Computed values

CuGa2Zr2 (No. 127) / r2SCAN / zirconium 4d occupation number per atom: 3.1 / centre of gravity of the occupied Zr 4d states with respect to the Fermi energy: -1.95 eV / copper 3d occupation number per atom: 9.6 / centre of gravity of the occupied Cu 3d states with respect to the Fermi energy: -3.31 eV / gallium 4s occupation number per atom: 1.1 / centre of gravity of the occupied Ga 4s states with respect to the Fermi energy: -6.93 eV